Simulation summary

Crystal  Space group  Functional  Energy above hull [meV/atom]  Cohesive energy [eV/atom]  Density [g/cm³]
Sr<sub>4</sub>P<sub>2</sub>O  P2<sub>1</sub>/m, monoclinic  r²SCAN+rVV10  125  4.22  3.61